Simulation summary

transition state of the gas-phase oxidative addition CuCp + H2O → CuHCp(OH), reaction path with spin multiplicity 1; ωB97X-D3(BJ); O···H separation in the bond undergoing cleavage 1.73 Å; MBO(O–H) for the breaking bond 0.14; bond-forming Cu···O distance 1.82 Å; MBO of the forming Cu–O bond 0.94; bond-forming Cu···H distance 1.43 Å; MBO of the forming Cu–H bond 0.68